Calculated properties

mBEEF predicts that Cs1 H8 Pd2 Rb3 (space group P4̄) has an excess enthalpy over a mechanical mixture of P42/mnm Cs₂PdH₄ and P42/mnm Rb₂PdH₄ of 3.368 meV atom⁻¹.
WC gives Cs3RbPd2H8 (space group P-4) (remark: doubtful: it includes the strain energy of another functional's geometry) an excess enthalpy over a mechanical mixture of P42/mnm Cs₂PdH₄ and P42/mnm Rb₂PdH₄ of 1.794 meV atom⁻¹.